Computed values

compound & system & functional & ⟨d⟩ of the stretching bonds [Å] \\
\hline
α-cristobalite SiO2(101) with 4.9 single silanols per nm² & band of the Hf-O stretch of OH bonded to Hf (mixed with the bend of OH bonded to Hf; the 3rd highest in wavenumber of 3 such; 2 modes per cell) at the reacting site before the step Hf-O-H* + GaMe3 → Hf-O-GaMe2* + CH4 (earlier: HfCl4 binds at O-H and loses Cl as HCl, then H2O replaces the grafted group's Cl with OH, releasing HCl (three times)), 1.6 nm² cell & PBEsol & 2.028 \\